{"formula": "H-terminated Si0.5Ge0.5(100)-(2×1) (one H per dimer atom) after adsorption of 6.5 O atoms/nm²", "case": "1.23 nm² surface cell", "xc": "r2SCAN+rVV10", "remark": "a rebuilt layer, which a real surface needn't reach; from a provisional projection; one random arrangement of the alloy", "mean ICOHP prior to modification of the retained back-bonds to Ge and Si neighbours, for surface Si later bound to 1 newly introduced O [eV]": -5.37, "post-modification mean ICOHP of intact back-bonds to Ge and Si at surface Si sites with 1 added O [eV]": -5.59}